When the reaction RuO3* → RuO2* + O* on Ru(0001) precovered with 7.9 CO per nm² (1.02 nm² cell) is calculated with RPBE//rev-vdW-DF2 (remark: the top lies below the separated reactants or products), the reaction barrier measured from the adsorbed reactant is -0.24 eV, the reverse E_a relative to isolated adsorbed products is 0.29 eV and the ΔE_a,app (covered − clean), with gas-phase reference states is 1.43 eV.